DFT results

KSe3 [C2] was studied in an independent-particle absorption spectrum (r2SCAN+rVV10, shifted to HSE06's gap) (remark: by direct transitions alone, 0.06 eV above the indirect gap), where its absorption onset (α = 1 μm⁻¹) equals 1.23 eV.